Formula & Symmetry & System & Theory & Result \\
\hline
CdMn$_3$Te$_4$ & P$\bar{3}$m1 & - & PBE & largest atomic spin magnetic moment 3.999 μB \\
wurtzite ZnS & P6$_3$mc & +0.8% [11$\bar{2}$0] uniaxial strain & PET-OMAD-S (machine-learned potential) & minimum optical phonon frequency ω$_{min}$ at the Γ point (imaginary modes negative) 70.57 cm-1 \\
rhombohedral InGaAl2O6 & R3 & ordered R3 structure with 25% unlike-atom pairs & r2SCAN & average volume per atom 10 Å³/atom \\
La$_2$Ru$_3$Fe$_3$Si$_4$ & P2/m & - & PBE & computed energy gap 0.0 eV \\